Within DFT (PBE), InGaSbAs3 in P3m1 (on the lattice of InGaAlAs3) is found to have a mean nearest-neighbor separation of 2.506 angstrom and an average Sb-site bond length (4 nearest neighbors) of 2.680 angstrom. Within DFT (PBE), TaMo3C4 in #65 (lattice parameters set to TaNb3C4 values) is found to have a mean nearest-neighbor separation of 2.239 angstrom and an average Mo-site bond length (6 nearest neighbors) of 2.240 angstrom. Si9C in Imm2 (+6.75% shear strain between [001] and [010]) was studied in DFT (PBEsol), where its mean nearest-neighbor separation equals 2.167 angstrom, its shortest C–neighbor distance in the first coordination shell equals 1.901 angstrom and its maximum distance from C to its first-shell neighbors equals 2.082 angstrom. Within DFT (PBE), PbSi2Ge3 in #8 (lattice parameters set to SnSi2Ge3 values) is found to have a mean nearest-neighbor separation of 2.446 angstrom and an average Pb-site bond length (4 nearest neighbors) of 2.667 angstrom. Within DFT (PBEsol), Zr4Al2CO in #164 (lattice parameters set to Ti4Al2CO values) is found to have a mean nearest-neighbor separation of 2.292 angstrom and an average Zr-site bond length (3 nearest neighbors) of 2.157 angstrom. Within DFT (PBE), 8H-SiC (+1% axial strain along [1-100] at fixed cross-section) is found to have a mean nearest-neighbor separation of 1.900 angstrom, a shortest C–neighbor distance in the first coordination shell of 1.900 angstrom and a maximum distance from C to its first-shell neighbors of 1.909 angstrom. CoCl2 in #12 (lattice parameters set to FeCl2 values) was studied in rev-vdW-DF2, where its mean nearest-neighbor separation equals 2.405 angstrom and its average Co-site bond length (6 nearest neighbors) equals 2.427 angstrom. CdMgZn2Te4 in #25 (+4.5% axial strain along [010] at fixed cross-section) was studied in DFT (PBE), where its mean nearest-neighbor separation equals 2.763 angstrom, its shortest Cd–neighbor distance in the first coordination shell equals 2.871 angstrom and its maximum distance from Cd to its first-shell neighbors equals 2.897 angstrom. Within r2SCAN meta-GGA, In4GaScN6 in #8 (lattice parameters set to In4GaAlN6 values) is found to have a mean nearest-neighbor separation of 2.021 angstrom and an average Sc-site bond length (4 nearest neighbors) of 2.057 angstrom. Within DFT (PBE), Hf3GeO8 in #25 (lattice parameters set to Hf3ZrO8 values) is found to have a mean nearest-neighbor separation of 1.976 angstrom and an average Ge-site bond length (4 nearest neighbors) of 1.927 angstrom. Within rev-vdW-DF2, an ultrathin sheet of GeSc2SeTe3 (biaxial strain ε∥ = +1%) is found to have a mean nearest-neighbor separation of 2.794 angstrom, a separation of the outermost nuclei along the surface normal of 10.89 angstrom, a shortest Te–neighbor distance in the first coordination shell of 2.789 angstrom and a maximum distance from Te to its first-shell neighbors of 3.036 angstrom. AgCrSeTe in R3m (+3% biaxial strain in the (0001) plane, other dimensions held) was studied in DFT (PBEsol), where its mean nearest-neighbor separation equals 2.664 angstrom, its shortest Ag–neighbor distance in the first coordination shell equals 2.698 angstrom and its maximum distance from Ag to its first-shell neighbors equals 2.929 angstrom. clinopyroxene MgGeO3 in C2/c was studied in DFT (PBEsol) (remark: doubtful), where its mean nearest-neighbor separation equals 1.805 angstrom. Pt2BC2 in #139 was studied in DFT (PBEsol) (remark: doubtful), where its mean nearest-neighbor separation equals 1.727 angstrom and its length of lattice vector c equals 10.02 angstrom. Within rev-vdW-DF2, NbWTe4 in #187 (+1% axial strain along [1-100] at fixed cross-section) is found to have a mean nearest-neighbor separation of 2.772 angstrom, a shortest Nb–neighbor distance in the first coordination shell of 2.795 angstrom and a maximum distance from Nb to its first-shell neighbors of 2.800 angstrom. In5Ga2P4As3 in R3m (+3% biaxial strain in the (11-20) plane, other dimensions held) was studied in DFT (PBE), where its mean nearest-neighbor separation equals 2.595 angstrom, its shortest Ga–neighbor distance in the first coordination shell equals 2.545 angstrom and its maximum distance from Ga to its first-shell neighbors equals 2.605 angstrom. Within r2SCAN meta-GGA, WMoC in #30 (+3% axial strain along [100] at fixed cross-section) is found to have a mean nearest-neighbor separation of 2.118 angstrom, a shortest W–neighbor distance in the first coordination shell of 2.117 angstrom and a maximum distance from W to its first-shell neighbors of 2.143 angstrom. Within PBE+D3(BJ), WMo2S6 in Cm (+3% biaxial strain in the (001) plane, other dimensions held) is found to have a mean nearest-neighbor separation of 2.422 angstrom, a shortest W–neighbor distance in the first coordination shell of 2.420 angstrom and a maximum distance from W to its first-shell neighbors of 2.422 angstrom. AuBiNb2O6 in #25 (lattice parameters set to AuBiV2O6 values) was studied in DFT (PBEsol), where its mean nearest-neighbor separation equals 2.068 angstrom and its average Nb-site bond length (5 nearest neighbors) equals 1.965 angstrom. Within DFT (PBEsol), Ba3ZrSn2O9 in #123 (lattice parameters set to Ba3ZrTi2O9 values) is found to have a mean nearest-neighbor separation of 2.182 angstrom and an average Sn-site bond length (6 nearest neighbors) of 2.019 angstrom. CrTiNbN3 in #156 (+2% equibiaxial strain in (11-20), other strain components zero) was studied in DFT (PBEsol), where its mean nearest-neighbor separation equals 2.105 angstrom, its shortest N–neighbor distance in the first coordination shell equals 2.069 angstrom and its maximum distance from N to its first-shell neighbors equals 2.223 angstrom. Within DFT (PBEsol), NbW2CN2 in #187 (-2.4% equibiaxial strain in (0001), other strain components zero) is found to have a mean nearest-neighbor separation of 2.155 angstrom, a shortest W–neighbor distance in the first coordination shell of 2.146 angstrom and a maximum distance from W to its first-shell neighbors of 2.152 angstrom. Within DFT-LDA, Ge4N4OS in #8 (+2% axial strain along [010] at fixed cross-section) is found to have a mean nearest-neighbor separation of 1.842 angstrom, a shortest O–neighbor distance in the first coordination shell of 1.767 angstrom and a maximum distance from O to its first-shell neighbors of 1.767 angstrom. Within DFT (PBEsol), AlAsO4 in P3121 (on the lattice of GaAsO4) is found to have a mean nearest-neighbor separation of 1.715 angstrom and an average Al-site bond length (4 nearest neighbors) of 1.763 angstrom. Within DFT (PBEsol), YGaS2H2 in #25 (lattice parameters set to YGaSe2H2 values) is found to have a mean nearest-neighbor separation of 2.173 angstrom and an average S-site bond length (12 nearest neighbors) of 2.903 angstrom. Within DFT (PBE), corundum-type Ti2O3 (+2% equibiaxial strain in (10-10), other strain components zero) is found to have a mean nearest-neighbor separation of 2.050 angstrom, a shortest O–neighbor distance in the first coordination shell of 2.050 angstrom and a maximum distance from O to its first-shell neighbors of 2.104 angstrom. Within DFT-LDA, HfNbV2O8 in P2/m (+4.5% biaxial strain in the (001) plane, other dimensions held) is found to have a mean nearest-neighbor separation of 1.992 angstrom, a shortest Hf–neighbor distance in the first coordination shell of 2.073 angstrom and a maximum distance from Hf to its first-shell neighbors of 2.148 angstrom. Zr2VW3 in #65 (lattice parameters set to Ta2VW3 values) was studied in DFT (PBEsol), where its mean nearest-neighbor separation equals 2.642 angstrom and its average Zr-site bond length (8 nearest neighbors) equals 2.788 angstrom. Within DFT-LDA, ScYO3 in #148 (lattice parameters set to ScInO3 values) is found to have a mean nearest-neighbor separation of 2.040 angstrom and an average Y-site bond length (6 nearest neighbors) of 2.215 angstrom. VSe in #194 (lattice parameters set to VP values) was studied in DFT (PBE), where its mean nearest-neighbor separation equals 2.395 angstrom and its average Se-site bond length (6 nearest neighbors) equals 2.395 angstrom. Cu3In2ScO6 in P-3m1 (on the lattice of Cu3In2AlO6) was studied in DFT (PBEsol), where its mean nearest-neighbor separation equals 1.882 angstrom and its average Sc-site bond length (6 nearest neighbors) equals 2.082 angstrom. Within DFT (PBEsol), LaLuAl2O6 in #121 (+2.4% equibiaxial strain in (100), other strain components zero) is found to have a mean nearest-neighbor separation of 2.018 angstrom, a shortest O–neighbor distance in the first coordination shell of 1.918 angstrom and a maximum distance from O to its first-shell neighbors of 1.937 angstrom.